Simulation summary

Calculations on the Zn interstitial in cubic diamond (carbon) (q = -1, 1 unpaired spin) with PBEsol (remark: from a small supercell, whose images affect the defect strongly) yield a distance from Zn to C (the nearest C) of 1.74 Å, a stretching force constant between Zn and C (the nearest C) of 28.2 eV/Å², a distance from Zn to C (the 2nd nearest C) of 1.75 Å, a stretching force constant between Zn and C (the 2nd nearest C) of 23.7 eV/Å², a distance from Zn to C (the 3rd nearest C) of 1.77 Å and a stretching force constant between Zn and C (the 3rd nearest C) of 24.6 eV/Å².